CaZn3Ga (I4mm) by PET-OMat-S (machine-learned potential) → lowest zone-center optical phonon frequency (negative if imaginary) 59.98 1/cm
Hf₂Zr₂As (No. 164) by DFT (PBEsol) → lowest zone-center optical phonon frequency (negative if imaginary) 63.30 1/cm
TiIrCu (Cmcm), at 7.5 GPa by PET-OMAD-S (machine-learned potential) → lowest zone-center optical phonon frequency (negative if imaginary) 37.98 1/cm
La6AsP3Se2 (C2), +1.6% biaxial strain in the (100) plane by PET-OMat-S (machine-learned potential) → lowest zone-center optical phonon frequency (negative if imaginary) 84.44 1/cm
ordered Mg₀.₅Zn₀.₅Hf₀.₂₅Zr₁.₇₅ (No. 107) by r2SCAN meta-GGA → lowest zone-center optical phonon frequency (negative if imaginary) 76.87 1/cm
HfTeSe (C2/m) by r2SCAN+D3(BJ) → lowest zone-center optical phonon frequency (negative if imaginary) 57.02 1/cm
NaCuHgGeSSe3 (P1) by DFT (PBEsol) → lowest zone-center optical phonon frequency (negative if imaginary) 30.37 1/cm
FeSi (No. 221), +3% (001) biaxial strain by r2SCAN meta-GGA → lowest zone-center optical phonon frequency (negative if imaginary) 299.3 1/cm
CaGeF₆ (No. 225) by vdW-DF2 → lowest zone-center optical phonon frequency (negative if imaginary) -49.52 1/cm
VNi₂Si₂ (No. 139), cell parameters taken from TaNi₂Si₂ by HSE12s → lowest zone-center optical phonon frequency (negative if imaginary) 147.6 1/cm
Mg2Pb2SnS5 (R3m), +2.4% uniaxial strain along [0001] by r2SCAN meta-GGA → lowest zone-center optical phonon frequency (negative if imaginary) 32.49 1/cm
ordered MoSSe₀.₅Te₀.₅ (No. 8), -1% (100) biaxial strain by rVV10 → lowest zone-center optical phonon frequency (negative if imaginary) 105.2 1/cm
NbP₂ (No. 12) by PET-OMat-S (machine-learned potential) → lowest zone-center optical phonon frequency (negative if imaginary) 152.9 1/cm
Na₂Ti₂O₅ (No. 12) by DFT (PBEsol) → lowest zone-center optical phonon frequency (negative if imaginary) -60.92 1/cm, mean clamped-ion dielectric constant 3.688, direction-averaged n(0) 1.920
O1-NiO2 (P-3m1), +1.6% uniaxial strain along [1-100] by HSE06+D3 → lowest zone-center optical phonon frequency (negative if imaginary) 567.1 1/cm
Sc₂NiAs (No. 38), -1% (001) biaxial strain by r2SCAN meta-GGA → lowest zone-center optical phonon frequency (negative if imaginary) 135.5 1/cm